DFT results

Within r2SCAN-D4/SMD//B3LYP-D4, aqueous-phase Si–O bond scission by H3PO4 + H3O⁺ in the SiO2 model cluster Si(OSiH3)2(OH)-OSiH3 (3 more waters included explicitly, 1 mol dm⁻³ etchant with its components already associated, proceeds associatively) (remark: this method missed its lab check; in ωB97M-V/SMD it lies below a neighboring minimum, so is no barrier from that side) is found to have a ΔG(TS3, Si–O cleavage) vs. separated reactants at 25 °C of 63.8 kJ mol⁻¹.
Within ωB97M-V/C-PCM//B3LYP-D4, hydrolytic cleavage of the germanium–oxygen bond of the GeO2 model compound Ge(OH)F2-OGe(OH)3 by H3O⁺ in aqueous acid (3 additional explicit H₂O, etchant at 1 mol L⁻¹, associative reaction path) (remark: this method missed its lab check; in ωB97M-V/SMD it lies below a neighboring minimum, so is no barrier from that side; probably too high, as the hydronium must stay beside the bond) is found to have a free energy of the H-transfer transition state TS3 relative to the isolated reactants at 25 °C of 17.4 kJ mol⁻¹.
the aqueous cleavage of the Si-N bond of Si(NHSiH3)F2-NHSiH3 (a cluster model of silicon nitride) by OH⁻ (3 further explicit waters, etchant at 1 mol/L, associative path) was studied in PBE0-D3(BJ)/SMD//B3LYP-D4 (remark: this method missed its lab check; in ωB97M-V/SMD it lies below a neighboring minimum, so is no barrier from that side), where its relative Gibbs energy of TS3 (Si-N scission and H transfer, 25 °C, separated reactants = 0) equals 2.3 kJ mol⁻¹.
the aqueous cleavage of the Si-O bond of SiF3-OAs(OH)2 (a cluster model of arsenic-doped oxide) by acid hydrolysis with H3O⁺ (3 additional explicit H₂O, etchant at 1 mol L⁻¹, associative reaction path) was studied in ωB97M-V/SMD//B3LYP-D4 (remark: this method missed its lab check; in ωB97M-V/SMD it lies below a neighboring minimum, so is no barrier from that side; probably too high, as the hydronium must stay beside the bond), where its free energy of the H-transfer transition state TS3 relative to the isolated reactants at 25 °C equals 48.9 kJ mol⁻¹.
Si–N bond cleavage by aqueous OH⁻ in the silicon nitride cluster model Si(NHSiH3)(NH2)2-NHSiH3 (3 additional explicit H₂O, etchant at 1 mol L⁻¹, associative reaction path) was studied in PBE0-D3(BJ)/SMD//B3LYP-D4 (remark: this method missed its lab check; in ωB97M-V/SMD it lies below a neighboring minimum, so is no barrier from that side), where its ΔG(TS3, Si–N cleavage) vs. separated reactants at 25 °C equals 56.9 kJ mol⁻¹.
Within r2SCAN-D4/SMD//B3LYP-D4, the wet-etch reaction in which aqueous F⁻ breaks the Si-Si bond of silicon modeled as a SiH2(OH)-SiH2OH cluster (3 additional explicit H₂O, etchant at 1 mol L⁻¹, associative reaction path) (remark: this method missed its lab check; in ωB97M-V/SMD it lies below a neighboring minimum, so is no barrier from that side) is found to have a free energy of the H-transfer transition state TS3 relative to the isolated reactants at 25 °C of 42.8 kJ mol⁻¹.
the aqueous cleavage of the Si-Si bond of Si(SiH3)F2-SiH3 (a cluster model of silicon) by F⁻ with NH4⁺ (3 further explicit waters, etchant at 1 mol/L, its parts already together, associative path) was studied in DLPNO-CCSD(T)/CBS//B3LYP-D4 plus ωB97M-V/SMD solvation (remark: this method missed its lab check; in ωB97M-V/SMD it lies below a neighboring minimum, so is no barrier from that side), where its TS3 Gibbs energy vs. free reactants (2 H transfers, 25 °C) equals 52.8 kJ mol⁻¹.
the aqueous cleavage of the Si-O bond of Si(OSiH3)2(CH3)-OSiH3 (a cluster model of a low-k organosilicate) by HF with acetic acid (3 more waters included explicitly, 1 mol dm⁻³ etchant with its components already associated, proceeds associatively) was studied in r2SCAN-D4/SMD//B3LYP-D4 (remark: this method missed its lab check; in ωB97M-V/SMD it lies below a neighboring minimum, so is no barrier from that side), where its ΔG(TS3, Si–O cleavage) vs. separated reactants at 25 °C equals 52.1 kJ mol⁻¹.